Calculated properties

At the HSE06 with spin-orbit coupling where it matters, over all directions level, hexagonal Sn6SiO8 (No. 186) shows an electron effective mass of 0.48 electron masses.
At the r2SCAN level, Ti2GeC MAX phase shows a density of 5.63 g/cm³, an energy above competing phases of -3 meV/atom, a cohesive energy of 6.10 eV/atom and a states at Fermi level of 0.39 per eV per atom. In the lab, it shows a density of 5.68 g/cm³ (theoretical density from lattice parameters).
At the HSE06, as a correction to r2SCAN+rVV10 level, an orthorhombic AcPS(001) slab (No. 62) (remark: about 1.5 eV less on a face of like energy) shows an ionisation energy by HSE06 at the most stable face of 5.04 eV and an electron affinity by HSE06 of 4.17 eV.
At the r2SCAN level, Hf3CoSi3 (C2/m) shows a shear modulus of 106 GPa and a Young's modulus of 264 GPa.
At the r2SCAN level, trigonal Hg2Ir4PrB2 (No. 162) shows a density of 14.84 g/cm³ and a states at Fermi level of 0.382 per eV per atom.
According to r2SCAN+rVV10, cubic IrPTe (No. 198) has a formation energy of -0.6 eV per atom.
According to r2SCAN, a monoclinic TlSbO4(010) slab (No. 14) has a surface energy of 1.1 J/m².
At the r2SCAN level, rhombohedral tricalcium tungstate (No. 146) shows a bulk modulus of 119 GPa.
At the r2SCAN level, triclinic Ru8Ag8O27 (No. 2) (remark: the magnetic order is undecided) shows a largest atomic moment of 1.28 μB, a magnetisation of 0.01 T and a size of the spin polarisation at Fermi level of 30 %.
According to r2SCAN, trigonal Sn5Ga4Hf12B12 (No. 157) has a volume of 15 Å³ per atom.
According to r2SCAN, orthorhombic Hf3GeN (No. 63) has a magnetic moment of 0.0 μB per atom.
According to r2SCAN, orthorhombic Sn2KGe3 (No. 63) has a magnetic moment of 0.0 μB per atom.
According to r2SCAN, rhombohedral Nb4Au2N3 (No. 166) has a density of 11.37 g/cm³, an energy above competing phases of 51 meV/atom, a cohesive energy of 6.11 eV/atom and a states at Fermi level of 0.24 per eV per atom.
According to r2SCAN+U, rutile MoO2 (P42/mnm) has a largest atomic moment of 1.24 μB, a magnetisation of 0.67 T and a size of the spin polarisation at Fermi level of 100 %.
At the derived from a search for surface states (r2SCAN) level, TlSe-type thallium indium disulfide shows a share of the crystal's semilocal gap that the face keeps of 100 %.
At the HSE06 level, layered LCO shows a calculated least direct gap of 4.32 eV.
At the r2SCAN level, an orthorhombic Nb5Te(010) slab (No. 65) (remark: on the Nb side of (010), next to Nb) shows a barrier to splitting adsorbed H2O in r2SCAN of 0.13 eV, an energy of H2O's fragments side by side in r2SCAN of -3.03 eV and a transition-state energy for splitting H2O in r2SCAN of -0.56 eV.
At the RPBE level, a rhombohedral Pt2IrCo2(0001) slab (No. 166) (slab: large) shows an adsorption energy of O by RPBE of 2.42 eV.
At the r2SCAN level, monoclinic Ni8VZr7As8 (No. 6) (nonmagnetic calculation) shows a volume of 15 Å³ per atom.
According to r2SCAN+rVV10, tetragonal ZnHg2GeTe4 (No. 121) has a density of 6.46 g/cm³, an energy above competing phases of 121 meV/atom and a cohesive energy of 2.25 eV/atom.
At the HSE06 level, rhombohedral magnesium hafnate (No. 161) shows a calculated least direct gap of 6.93 eV, a density of 7.33 g/cm³ and an energy above competing phases of 29 meV/atom.
At the rev-vdW-DF2 level, orthorhombic ZrSe5 (No. 63) shows a formation energy of -0.7 eV per atom.
According to HSE06, ZnCoS2 (I-42d) has a calculated least direct gap of 3.31 eV.
According to G0W0@r2SCAN (with r2SCAN's spin-orbit coupling added), trigonal Zr2HfInRb4SbO12 (No. 156) has a calculated least direct gap by G0W0 with spin-orbit coupling of 5.33 eV and a calculated excess of the least direct gap over the band gap by G0W0 with spin-orbit coupling of 0.00 eV.